DFT results

Calculations on the (110) surface of ThSiO4 in I41/amd (5.0 Å film) with r2SCAN+D3(BJ)-ATM yield a surface energy σ of 1.35 J m-2.
With DFT-PBE, we obtain for Pd(Cu) in RuCu2Al6 in No. 164 (substitution level 1/8) a density of states N(E) averaged over approximately E_F ± 0.4 eV of 0.383 states/eV per atom.